trigonal Ga2InN2As (P3m1, no. 156) | DFT (LDA) (remark: doubtful: it includes the strain energy of another functional's geometry) | heat of formation: -0.35 eV atom⁻¹
orthorhombic AlIn2ScN4 (Cmmm, no. 65) | DFT-PBEsol (remark: doubtful) | total (electronic + ionic) dielectric constant: 79.8